- samarium lutetium palladium hydride Sm3Lu6Pd6H in R3, rhombohedral, without spin polarization: r²SCAN formation energy -0.74 eV/atom
- boron-doped diamond (C) with [B] = 10^19 cm⁻³ grown at 1700 °C: VASP (PBEsol) (remark: an upper limit) log10 of the compensating charge per cm³ 12
- AgNbO(SeO3)2 in Cmcm, orthorhombic: HSE06+D3 magnetic moment 0.00 μB/atom
- lead lanthanum copper sulfide PbLaCuS3 in Pnma, orthorhombic, (001)-oriented surface, against: CdTe: band alignment (HSE06, as a correction to r2SCAN+rVV10) barrier for electrons from CdTe by HSE06 at the most stable face 0.93 eV, barrier for holes from CdTe by HSE06 at the most stable face -0.2 eV, limiting barrier from CdTe by HSE06 -0.20 eV